- wurtzite GaN (P63mc), Sc on Ga's site next to interstitial F, net spin 1 μB at charge 0 and 0 μB at charge -1: HSE06 hybrid DFT (remark: one charge is never the lowest (negative U); from an extrapolated curve; such values missed their lab check) energy released on relaxing charge state 0 from the equilibrium geometry of charge state -1 to its own 1.07 eV, Huang–Rhys factor in charge state 0, starting from the geometry of charge state -1 46
- zinc blende ZnS, S_Zn, M_tot = 0 μ_B at q = +2, M_tot = 1 μ_B at q = +1: DD-r²SCAN (remark: the spin is unsure; a lower electronic state was found; such values missed their lab check) energy released on relaxing charge state +2 from the equilibrium geometry of charge state +1 to its own 0.52 eV, Huang–Rhys factor in charge state +2, starting from the geometry of charge state +1 21, effective vibrational quantum ħΩ at charge +2 along the generalized coordinate Q between charge states +2 and +1 23 meV, energy released on relaxing charge state +1 from the equilibrium geometry of charge state +2 to its own 1.28 eV, Huang–Rhys factor in charge state +1, starting from the geometry of charge state +2 69, effective vibrational quantum ħΩ at charge +1 along the generalized coordinate Q between charge states +2 and +1 18 meV
- alpha-quartz silicon dioxide (No. 154), V_O–F_O complex, total magnetization (μB): 1 for q = +2, 0 for q = +1, metastable minimum for q = +2: HSE06 hybrid DFT (remark: one charge is never the lowest (negative U); the pair isn't bound at some charges; from an extrapolated curve; such values missed their lab check) energy released on relaxing charge state +2 from the equilibrium geometry of charge state +1 to its own 1.88 eV, Huang–Rhys factor in charge state +2, starting from the geometry of charge state +1 65
- ordered Hf0.5Zr0.5O2 (No. 7), H_i–Sc_Hf complex, M_tot = 0 μ_B at q = 0, M_tot = 1 μ_B at q = -1: HISS (remark: one charge is never the lowest (negative U); such values missed their lab check) energy released on relaxing charge state 0 from the equilibrium geometry of charge state -1 to its own 1.16 eV, Huang–Rhys factor in charge state 0, starting from the geometry of charge state -1 20, effective vibrational quantum ħΩ at charge 0 along the generalized coordinate Q between charge states 0 and -1 51 meV, effective vibrational quantum ħΩ at charge -1 along the generalized coordinate Q between charge states 0 and -1 47 meV